| crystal | symmetry | theory | theoretical density [g/cc] | signed distance to the hull of all other phases (positive above) [meV atom⁻¹] | E_coh per atom [eV atom⁻¹] | electronic density of states at the Fermi level N(EF) [per eV per atom] |
|---|---|---|---|---|---|---|
| CaLaRuSc3Sn2 | P4/mmm | r2SCAN meta-GGA | 5.21 | -11 | 4.61 | 0.27 |